First-principles data

- K3CmSi2O7 (P6_3/mmc): r2SCAN shifted to the HSE06 gap E_onset (direct absorption, α = 1/μm) 5.59 eV, computed energy difference ΔE (absorption onset minus band gap) 0.99 eV, E_onset (direct absorption, α = 10/μm) 7.11 eV, linear absorption coefficient (direct transitions, 589 nm) 0.00 per μm, maximum theoretical PV efficiency for a 0.5-micrometer-thick absorber (direct absorption only) 0.0 %
- C7H8CuIN2O (P-1): r2SCAN+rVV10 shifted to the HSE06 gap E_onset (direct absorption, α = 1/μm) 2.84 eV, computed energy difference ΔE (absorption onset minus band gap) 0.04 eV, E_onset (direct absorption, α = 10/μm) 3.24 eV, linear absorption coefficient (direct transitions, 589 nm) 0.00 per μm, maximum theoretical PV efficiency for a 0.5-micrometer-thick absorber (direct absorption only) 6.4 %
- C20H36N4O4P2S4 (P-1): r2SCAN+rVV10 shifted to the HSE06 gap E_onset (direct absorption, α = 1/μm) 3.58 eV, computed energy difference ΔE (absorption onset minus band gap) 0.17 eV, E_onset (direct absorption, α = 10/μm) 3.58 eV, linear absorption coefficient (direct transitions, 589 nm) 0.00 per μm, maximum theoretical PV efficiency for a 0.5-micrometer-thick absorber (direct absorption only) 0.9 %
- F1 O2 V1 (P1): r2SCAN shifted to the HSE06 gap E_onset (direct absorption, α = 1/μm) 3.16 eV, computed energy difference ΔE (absorption onset minus band gap) 0.20 eV, E_onset (direct absorption, α = 10/μm) 3.70 eV, linear absorption coefficient (direct transitions, 589 nm) 0.00 per μm, maximum theoretical PV efficiency for a 0.5-micrometer-thick absorber (direct absorption only) 3.4 %
- O12 P4 Sb1 (P-1): r2SCAN shifted to the HSE06 gap E_onset (direct absorption, α = 1/μm) 3.64 eV, computed energy difference ΔE (absorption onset minus band gap) 0.05 eV, E_onset (direct absorption, α = 10/μm) 3.69 eV, linear absorption coefficient (direct transitions, 589 nm) 0.00 per μm, maximum theoretical PV efficiency for a 0.5-micrometer-thick absorber (direct absorption only) 0.7 %
- YbGeF7 (P21): r2SCAN shifted to the HSE06 gap E_onset (direct absorption, α = 1/μm) 6.27 eV, computed energy difference ΔE (absorption onset minus band gap) 0.00 eV, E_onset (direct absorption, α = 10/μm) 12.67 eV, linear absorption coefficient (direct transitions, 589 nm) 0.00 per μm, maximum theoretical PV efficiency for a 0.5-micrometer-thick absorber (direct absorption only) 0.0 %
- C4 K2 N4 Pt1 (Pccn): r2SCAN shifted to the HSE06 gap E_onset (direct absorption, α = 1/μm) 3.20 eV, computed energy difference ΔE (absorption onset minus band gap) 0.00 eV, E_onset (direct absorption, α = 10/μm) 3.23 eV, linear absorption coefficient (direct transitions, 589 nm) 0.00 per μm, maximum theoretical PV efficiency for a 0.5-micrometer-thick absorber (direct absorption only) 2.8 %
- Cs5 F6 Tl1 (C2/m): r2SCAN shifted to the HSE06 gap E_onset (direct absorption, α = 1/μm) 6.30 eV, computed energy difference ΔE (absorption onset minus band gap) 0.08 eV, E_onset (direct absorption, α = 10/μm) 6.32 eV, linear absorption coefficient (direct transitions, 589 nm) 0.00 per μm, maximum theoretical PV efficiency for a 0.5-micrometer-thick absorber (direct absorption only) 0.0 %
- Ca1 Mn2 O14 P4 (P1): r2SCAN+U shifted to the HSE06 gap E_onset (direct absorption, α = 1/μm) 3.05 eV, computed energy difference ΔE (absorption onset minus band gap) 0.00 eV, E_onset (direct absorption, α = 10/μm) 3.33 eV, linear absorption coefficient (direct transitions, 589 nm) 0.00 per μm, maximum theoretical PV efficiency for a 0.5-micrometer-thick absorber (direct absorption only) 4.0 %
- CaB2O4(I): r2SCAN shifted to the HSE06 gap E_onset (direct absorption, α = 1/μm) 7.40 eV, computed energy difference ΔE (absorption onset minus band gap) 0.27 eV, E_onset (direct absorption, α = 10/μm) 8.35 eV, linear absorption coefficient (direct transitions, 589 nm) 0.00 per μm, maximum theoretical PV efficiency for a 0.5-micrometer-thick absorber (direct absorption only) 0.0 %
- Al1 Cl6 Na1 V1 (P-31c): r2SCAN+U shifted to the HSE06 gap E_onset (direct absorption, α = 1/μm) 4.39 eV, computed energy difference ΔE (absorption onset minus band gap) 0.11 eV, E_onset (direct absorption, α = 10/μm) 6.63 eV, linear absorption coefficient (direct transitions, 589 nm) 0.00 per μm, maximum theoretical PV efficiency for a 0.5-micrometer-thick absorber (direct absorption only) 0.0 %
- F6 K2 Ti1 (P-3m1): r2SCAN shifted to the HSE06 gap E_onset (direct absorption, α = 1/μm) 7.18 eV, computed energy difference ΔE (absorption onset minus band gap) 0.03 eV, E_onset (direct absorption, α = 10/μm) 7.26 eV, linear absorption coefficient (direct transitions, 589 nm) 0.00 per μm, maximum theoretical PV efficiency for a 0.5-micrometer-thick absorber (direct absorption only) 0.0 %
- As2 Cs3 Er1 O8 (P-3m1): r2SCAN shifted to the HSE06 gap (remark: 4f levels left out) E_onset (direct absorption, α = 1/μm) 6.77 eV, computed energy difference ΔE (absorption onset minus band gap) 0.89 eV, E_onset (direct absorption, α = 10/μm) 7.15 eV, linear absorption coefficient (direct transitions, 589 nm) 0.00 per μm, maximum theoretical PV efficiency for a 0.5-micrometer-thick absorber (direct absorption only) 0.0 %
- Rb2RhF5 (P4/mmm): r2SCAN shifted to the HSE06 gap E_onset (direct absorption, α = 1/μm) 5.74 eV, computed energy difference ΔE (absorption onset minus band gap) 3.07 eV, E_onset (direct absorption, α = 10/μm) 6.48 eV, linear absorption coefficient (direct transitions, 589 nm) 0.00 per μm, maximum theoretical PV efficiency for a 0.5-micrometer-thick absorber (direct absorption only) 0.8 %
- Bi2 O12 S3 (C2/c): r2SCAN shifted to the HSE06 gap E_onset (direct absorption, α = 1/μm) 5.86 eV, computed energy difference ΔE (absorption onset minus band gap) 0.12 eV, E_onset (direct absorption, α = 10/μm) 6.16 eV, linear absorption coefficient (direct transitions, 589 nm) 0.00 per μm, maximum theoretical PV efficiency for a 0.5-micrometer-thick absorber (direct absorption only) 0.0 %
- Tl2NbOF5 (I4mm): r2SCAN+rVV10 shifted to the HSE06 gap E_onset (direct absorption, α = 1/μm) 5.24 eV, computed energy difference ΔE (absorption onset minus band gap) 0.45 eV, E_onset (direct absorption, α = 10/μm) 5.73 eV, linear absorption coefficient (direct transitions, 589 nm) 0.00 per μm, maximum theoretical PV efficiency for a 0.5-micrometer-thick absorber (direct absorption only) 0.0 %
- C7H13O8N (P1): r2SCAN+rVV10 shifted to the HSE06 gap E_onset (direct absorption, α = 1/μm) 6.43 eV, computed energy difference ΔE (absorption onset minus band gap) 0.02 eV, E_onset (direct absorption, α = 10/μm) 7.26 eV, linear absorption coefficient (direct transitions, 589 nm) 0.00 per μm, maximum theoretical PV efficiency for a 0.5-micrometer-thick absorber (direct absorption only) 0.0 %
- Nb1 O3 Tl1 (R-3): r2SCAN+rVV10 shifted to the HSE06 gap E_onset (direct absorption, α = 1/μm) 3.99 eV, computed energy difference ΔE (absorption onset minus band gap) 0.89 eV, E_onset (direct absorption, α = 10/μm) 4.24 eV, linear absorption coefficient (direct transitions, 589 nm) 0.00 per μm, maximum theoretical PV efficiency for a 0.5-micrometer-thick absorber (direct absorption only) 0.0 %
- C12H11CdN5O6 (P-1): r2SCAN+rVV10 shifted to the HSE06 gap E_onset (direct absorption, α = 1/μm) 4.49 eV, computed energy difference ΔE (absorption onset minus band gap) 0.02 eV, E_onset (direct absorption, α = 10/μm) 5.19 eV, linear absorption coefficient (direct transitions, 589 nm) 0.00 per μm, maximum theoretical PV efficiency for a 0.5-micrometer-thick absorber (direct absorption only) 0.0 %
- C10H16FeN6O2 (Cc): r2SCAN+rVV10 shifted to the HSE06 gap E_onset (direct absorption, α = 1/μm) 3.55 eV, computed energy difference ΔE (absorption onset minus band gap) 0.00 eV, E_onset (direct absorption, α = 10/μm) 3.63 eV, linear absorption coefficient (direct transitions, 589 nm) 0.00 per μm, maximum theoretical PV efficiency for a 0.5-micrometer-thick absorber (direct absorption only) 1.1 %
- Mg2WO5 (Cmcm): r2SCAN shifted to the HSE06 gap E_onset (direct absorption, α = 1/μm) 4.52 eV, computed energy difference ΔE (absorption onset minus band gap) 0.62 eV, E_onset (direct absorption, α = 10/μm) 5.00 eV, linear absorption coefficient (direct transitions, 589 nm) 0.00 per μm, maximum theoretical PV efficiency for a 0.5-micrometer-thick absorber (direct absorption only) 0.0 %
- Li1 O4 Si1 Y1 (Pnma): r2SCAN shifted to the HSE06 gap E_onset (direct absorption, α = 1/μm) 7.23 eV, computed energy difference ΔE (absorption onset minus band gap) 0.59 eV, E_onset (direct absorption, α = 10/μm) 7.86 eV, linear absorption coefficient (direct transitions, 589 nm) 0.00 per μm, maximum theoretical PV efficiency for a 0.5-micrometer-thick absorber (direct absorption only) 0.0 %
- Al2Si2O7 (C2/m): r2SCAN shifted to the HSE06 gap E_onset (direct absorption, α = 1/μm) 7.37 eV, computed energy difference ΔE (absorption onset minus band gap) 0.07 eV, E_onset (direct absorption, α = 10/μm) 8.66 eV, linear absorption coefficient (direct transitions, 589 nm) 0.00 per μm, maximum theoretical PV efficiency for a 0.5-micrometer-thick absorber (direct absorption only) 0.0 %
- Br6 Ca1 Rb1 Y1 (P-31c): r2SCAN+rVV10 shifted to the HSE06 gap E_onset (direct absorption, α = 1/μm) 5.82 eV, computed energy difference ΔE (absorption onset minus band gap) 0.02 eV, E_onset (direct absorption, α = 10/μm) 5.91 eV, linear absorption coefficient (direct transitions, 589 nm) 0.00 per μm, maximum theoretical PV efficiency for a 0.5-micrometer-thick absorber (direct absorption only) 0.0 %
- CuSeO4·5H2O (P-1): r2SCAN+rVV10 shifted to the HSE06 gap E_onset (direct absorption, α = 1/μm) 4.67 eV, computed energy difference ΔE (absorption onset minus band gap) 0.04 eV, E_onset (direct absorption, α = 10/μm) 6.90 eV, linear absorption coefficient (direct transitions, 589 nm) 0.00 per μm, maximum theoretical PV efficiency for a 0.5-micrometer-thick absorber (direct absorption only) 0.0 %
- Cs3 Se6 Tb1 Tm2 (C2/m): r2SCAN+rVV10 shifted to the HSE06 gap (remark: 4f levels left out) E_onset (direct absorption, α = 1/μm) 3.37 eV, computed energy difference ΔE (absorption onset minus band gap) 0.80 eV, E_onset (direct absorption, α = 10/μm) 3.46 eV, linear absorption coefficient (direct transitions, 589 nm) 0.00 per μm, maximum theoretical PV efficiency for a 0.5-micrometer-thick absorber (direct absorption only) 1.4 %
- O11 Ta2 W2 (R-3m): r2SCAN+rVV10 shifted to the HSE06 gap E_onset (direct absorption, α = 1/μm) 4.47 eV, computed energy difference ΔE (absorption onset minus band gap) 0.13 eV, E_onset (direct absorption, α = 10/μm) 4.95 eV, linear absorption coefficient (direct transitions, 589 nm) 0.00 per μm, maximum theoretical PV efficiency for a 0.5-micrometer-thick absorber (direct absorption only) 0.0 %
- ordered Na1.5Li0.5TiO3 (C2/m): r2SCAN shifted to the HSE06 gap E_onset (direct absorption, α = 1/μm) 5.05 eV, computed energy difference ΔE (absorption onset minus band gap) 0.21 eV, E_onset (direct absorption, α = 10/μm) 5.12 eV, linear absorption coefficient (direct transitions, 589 nm) 0.00 per μm, maximum theoretical PV efficiency for a 0.5-micrometer-thick absorber (direct absorption only) 0.0 %
- Ca1 Cu2 La2 O6 (I4/mmm): r2SCAN shifted to the HSE06 gap E_onset (direct absorption, α = 1/μm) 3.46 eV, computed energy difference ΔE (absorption onset minus band gap) 0.53 eV, E_onset (direct absorption, α = 10/μm) 3.47 eV, linear absorption coefficient (direct transitions, 589 nm) 0.00 per μm, maximum theoretical PV efficiency for a 0.5-micrometer-thick absorber (direct absorption only) 1.2 %
- Ba3 Gd1 S6 Sc1 (R-3c): r2SCAN+rVV10 shifted to the HSE06 gap E_onset (direct absorption, α = 1/μm) 2.94 eV, computed energy difference ΔE (absorption onset minus band gap) 0.08 eV, E_onset (direct absorption, α = 10/μm) 3.24 eV, linear absorption coefficient (direct transitions, 589 nm) 0.00 per μm, maximum theoretical PV efficiency for a 0.5-micrometer-thick absorber (direct absorption only) 5.1 %
- B6 H10 (Cmc2_1): r2SCAN+rVV10 shifted to the HSE06 gap E_onset (direct absorption, α = 1/μm) 5.00 eV, computed energy difference ΔE (absorption onset minus band gap) 0.23 eV, E_onset (direct absorption, α = 10/μm) 5.11 eV, linear absorption coefficient (direct transitions, 589 nm) 0.00 per μm, maximum theoretical PV efficiency for a 0.5-micrometer-thick absorber (direct absorption only) 0.0 %
- KPdInCl6 (P312): r2SCAN+rVV10 shifted to the HSE06 gap E_onset (direct absorption, α = 1/μm) 2.79 eV, computed energy difference ΔE (absorption onset minus band gap) 0.05 eV, E_onset (direct absorption, α = 10/μm) 4.31 eV, linear absorption coefficient (direct transitions, 589 nm) 0.00 per μm, maximum theoretical PV efficiency for a 0.5-micrometer-thick absorber (direct absorption only) 3.2 %